Calculated properties

formula & case & functional & net f spin on the atom (in its PAW sphere) [electrons] \\
\hline
monoclinic ZrO$_{2}$ & $\mathrm{C_{O}}$ defect, charge +3, spin 1/2, on the O site with 3 Zr at a mean 2.09 Å, about C1 symmetry, nucleus: Zr with 6 O at 2.06 to 2.21 Å and 1 C at 2.33 Å, 2.33 Å from the atom with the most spin & HSE & 0.002 \\